{"formula": "cubic intermetallic MgYAuGa", "sg": "#216", "xc": "PBEsol", "c44 [GPa]": 40.46, "direction-averaged ω_p [eV]": 5.787, "direction-averaged ρλ [10⁻¹⁶ Ω m²]": 13.64, "Poisson's ratio (Voigt–Reuss–Hill average)": 0.339, "longitudinal acoustic velocity (polycrystalline average) [km s⁻¹]": 3.888, "shear sound speed (polycrystalline) [km s⁻¹]": 1.917}